Crystal, Space group, Case, Functional, Remark, γ_surf [J m-2]
HfSiC₂ (010), #26, 6.2 Å thick layer, DFT (LDA), doubtful: it includes the strain energy of another functional's geometry, 2.3
CsNdS₂ (112̄0), #166, 4.2 Å thick layer, MACE-MPA-0 (machine-learned potential), -, 0.4
BaPtGa (100), #129, 11.6 Å thick layer, r²SCAN+SOC, doubtful: it includes the strain energy of another functional's geometry, 0.7
LaPdGaAl (112̄0), #160, 6.4 Å thick layer, DFT-r2SCAN, -, 1.3
Pd₈InGa₂ (001), #71, 6.1 Å thick layer, DFT-r2SCAN, -, 1.5
CuAl₅ (101), #123, 10.9 Å thick layer, vdW-DF3-opt2, doubtful: it includes the strain energy of another functional's geometry, 1.2
Ti₄VBi₂ (101), #140, 11.4 Å thick layer, MACE-MPA-0 (machine-learned potential), -, 1.2
La2Rh2Au, P4/mbm, "(100) surface, 11.1 Å film", SevenNet-l3i5 (machine-learned potential), -, 0.8
Hg₃ZnSe₂Te₂ (112̄0), #160, 11.0 Å thick layer, HISS, doubtful: it includes the strain energy of another functional's geometry, 0.1
Ag2V3S6Te, P-62m, "(10-10) surface, 9.4 Å film", SG4, doubtful: it includes the strain energy of another functional's geometry, 1.1
HfTa₂Ge₂ (100), #127, 13.9 Å thick layer, DFT-HSE06, doubtful: it includes the strain energy of another functional's geometry, 2.4
Mn2B, Fddd, "(010) surface, 7.1 Å film", r²SCAN+rVV10, doubtful: it includes the strain energy of another functional's geometry, 4.1
Sc₂InS (112̄0), #166, 5.3 Å thick layer, HISS, doubtful: it includes the strain energy of another functional's geometry, 1.2
HNiOCl (010), #160, 4.9 Å thick layer, DFT-HSE06, doubtful: it includes the strain energy of another functional's geometry, 0.4
HgZn₂S₂Te (100), #44, 4.0 Å thick layer, DFT-PBEsol, -, 0.2
BaHfP₂ (112̄0), #166, 5.8 Å thick layer, DFT-r2SCAN, -, 1.0